DFT results

Crystal  Space group  System  Theory  Remark  Result
rhombohedral ZnCd₄Se₅ (112̄0) surface  R3m  slab thickness = 6.3 Å  DFT (r2SCAN)  -  ionisation energy 5.9 eV
tetragonal TlKSe₂  I4/mcm  -  DFT-PBEsol  -  heat of formation -0.6 eV atom⁻¹
wurtzite InP  P6₃mc  iridium atom occupying an indium lattice site, on 1 of 18 sublattice sites  optB86b-vdW  doubtful  total spin moment per cell 0.497 Bohr magnetons; max. atomic spin moment m_s 0.173 Bohr magnetons
orthorhombic Al₂InSb₃ (010) surface  Imm2  slab thickness = 20.0 Å  DFT (LDA)  doubtful: it includes the strain energy of another functional's geometry  surface energy γ 0.7 J m⁻²